Q: What does rev-vdW-DF2 give for TaAsF (space group P3m1)?
A: The energy of formation is -1.1 eV/atom.

Task: estimate the PBE+D3(BJ) result for CdHgH3F (space group Amm2).
Answer: energy of formation -0.2 eV/atom